the reaction HCOOH* → COOH* + H* on Ru(10-15) precovered with 8.9 O per nm², 1.35 nm² cell by optB88-vdW//rev-vdW-DF2 (remark: not checked against measurements; the search may have missed a lower arrangement of the layer) -> reaction energy relative to isolated adsorbed species, without coadsorbate interactions 0.43 eV